DFT results

- Mo3Al (Pm-3n), Sn on Mo's site: RPBE on r2SCAN geometries (remark: not checked against measurements) solution energy (against bulk Sn and bulk Mo) 2.20 eV
- H at an interstitial site in amorphous In-Sn-Zn oxide (In:Sn:Zn = 4:1:1 at. ratio), 150-atom cell, configuration 6: DFT-r2SCAN (remark: a learned potential made the glass; not checked against measurements; the RPA puts such levels lower in energy) transition level below conduction band (+1/-1, between each charge's most stable site, counting only the hydride at -1) -1.61 eV
- clean (111) surface of iridium, band of the torsion of CH3 bonded to N (mixed with the skeletal bend at Ir bonded to 9 Ir and N; skeletal bend at N bonded to two C and two Ir; one mode per cell) at the reacting site after the step SiMe3* → SiMe2* + Me* (earlier: SiMe3(NMe2) dissociates at its bond to NMe2), cell area 1.0 nm²: r2SCAN+rVV10 (remark: the product may have lower forms) share of the named motion in the band 26 %
- adsorbed SiH3SiH2 on the mixed Co/Si-terminated (100) surface of CoSi with an ethylcyclopentadienyl (EtCp) precoverage of 1.9 per nm², surface cell area 1.56 nm²: rev-vdW-DF2 shortest bond from adsorbate Si to surface Co 2.27 Å, shortest bond from adsorbate Si to surface Si 2.78 Å, shortest bond from adsorbate H to surface Co 1.53 Å, longest Si-H bond length within the adsorbate 1.81 Å, Si-Si bond length within the adsorbate 2.41 Å
- Zn_Ti at the (113) twin boundary in C54 TiSi2, one solute atom per 0.72 nm², substituted for Ti lying 1.2 Å from the boundary plane, a and c taken as the shortest and longest axes: DFT-r2SCAN (remark: not checked against measurements) segregation energy from a substitutional site in bulk TiSi2 (negative if bound) -1.73 eV
- TiSi (titanium monosilicide) (Pnma), point defect Cd_Si: RPBE on r2SCAN geometries (remark: not checked against measurements) solution energy (against bulk Cd and bulk Si) 2.62 eV
- diamond cubic silicon, Pt_Si–Sn_Si pair, charge -1, spin 1/2, about C1 symmetry, nucleus: Sn with 3 Si at 2.55 to 2.56 Å and 1 Pt at 2.56 Å, part of the defect, 2.56 Å from the atom with the most spin: DFT-HSE06 (remark: sensitive to the k-mesh) net spin on the atom (in its Voronoi cell) 0.007 electrons, net s spin on the atom (in its PAW sphere) -0.002 electrons, net p spin on the atom (in its PAW sphere) -0.005 electrons, net d spin on the atom (in its PAW sphere) 0.007 electrons, net f spin on the atom (in its PAW sphere) 0.001 electrons
- gas-phase reaction Hf(CH3)2Cp2 + SiCl(OSiH3)3 → Hf(CH3)2CpCl + Si(OSiH3)3(cyclo[CHCHCHCHCH]), second reactant: a molecular model of a chloride; surface modeled: silica: ωB97M-V//ωB97X-D3(BJ) (remark: not checked against measurements) reaction enthalpy at 298 K 56.1 kJ/mol, Gibbs energy of reaction at 100 °C and 1 bar 47.8 kJ/mol, Gibbs energy of reaction at 200 °C and 1 bar 45.3 kJ/mol, Gibbs energy of reaction at 300 °C and 1 bar 42.7 kJ/mol, Gibbs energy of reaction at 400 °C and 1 bar 40.0 kJ/mol